Simulation summary

At the HSE06 ΔSCF on r²SCAN geometries level, the nearest metal to an H on metal at an O vacancy holding one H (charge +1) in amorphous InGaO_x (In/Ga = 2/1) (remark: not checked against measurements; a learned potential made the glass; some sites include a lasting rearrangement of the glass) shows a 1σ scatter in ΔEB(In 3d) over 10 sites where the atom is In of 0.26 eV. At the HSE06 ΔSCF on r²SCAN geometries level, a metal with a share of the trapped electrons at an O vacancy holding one H (charge -1; with two electrons trapped on metals) in a-InGaZnO (In:Ga:Zn = 5:1:6) (remark: not checked against measurements; a learned potential made the glass; most sites may ionize in a larger cell; some sites aren't minima in HSE06; some sites include a lasting rearrangement of the glass; most sites are probably less stable than at charge +1) shows a 1σ scatter in ΔEB(In 3d) over 29 sites where the atom is In of 0.31 eV.